DFT results

When KMo6S8 (R-3) is calculated with r2SCAN, the maximum on-site magnetic moment is 0.12 μ_B, the spontaneous magnetization is 0.05 T, the absolute DOS spin polarization at EF is 39 % and the ferromagnetic stabilization energy relative to the lowest competing magnetic order is 4 meV per magnetic atom.

When Np1 Pd1 Sb1 (P6₃mc) is calculated with PBE, the maximum on-site magnetic moment is 3.66 μ_B, the spontaneous magnetization is 0.00 T, the absolute DOS spin polarization at EF is 0.0 % and the ferromagnetic stabilization energy relative to the lowest competing magnetic order is -15 meV per magnetic atom.

When Ba1 Ni1 P2 Si1 (I4̄m2) is calculated with HSE06 with spin-orbit coupling, the calculated energy band gap is 0.00 eV.

We ran r2SCAN+rVV10 on NaLiInGaTe4 (I-4) and found that its mean atomic volume is 33.3 Å³/atom.